Computed values

GaBrI2 (space group C2/m) by LDA -> directionally averaged hole effective mass (harmonic mean) 0.820 m_0, G$_H$ 5.21 GPa, modulus of elasticity (Hill average) 13.40 GPa, ν$_{VRH}$ 0.287
monoclinic W$_4$S$_6$TeSe (space group Cm) by GFN1-xTB (tight binding) (remark: doubtful: it relaxed to a cell whose proportions differ from the given one's by over 8%) -> directionally averaged hole effective mass (harmonic mean) 0.489 m_0, G$_H$ 51.88 GPa, modulus of elasticity (Hill average) 127.0 GPa, maximum zone-centre vibrational frequency of the computational cell 427.3 cm⁻¹, ν$_{VRH}$ 0.224